{"compound": "monoclinic indium aluminum nitride InAl₇N₈", "space_group": "Cm", "system": "point defect Si_Al, ordered alloy, Wyckoff position 4b, coordinated by 4 N at an average distance of 1.89 Å", "method": "DD-RSH-CAM", "distance from the Si atom to its nearest neighbour, N (charge +1) [Å]": 1.75, "displacement of the Si atom from the lattice site (charge +1) [Å]": 0.01}
{"compound": "monoclinic yttrium aluminum nitride YAl₃N₄", "space_group": "Cm", "system": "point defect Siᵢ, atomically ordered alloy", "method": "r²SCAN", "remark": "this charge state isn't settled", "distance from the Si atom to its nearest neighbour, N (charge -1) [Å]": 1.76, "distance from the Si atom to its nearest neighbour, N (charge -2) [Å]": 1.71}
{"compound": "h-BN", "system": "point defect Siᵢ", "method": "r2SCAN+rVV10", "distance from the Si atom to its nearest neighbour, N (charge +2) [Å]": 1.97, "distance from the Si atom to its nearest neighbour, B (charge +1) [Å]": 2.17, "distance from the Si atom to its nearest neighbour, N (charge 0) [Å]": 1.98, "distance from the Si atom to its nearest neighbour, N (charge -1) [Å]": 1.97, "distance from the Si atom to its nearest neighbour, B (charge -2) [Å]": 1.97, "distance from the Si atom to its nearest neighbour, B (charge -3) [Å]": 1.99}